revTPSS run on Np [P4/nmm] finished: density of states within about 0.2 eV of the Fermi level = 2.053 states/eV per atom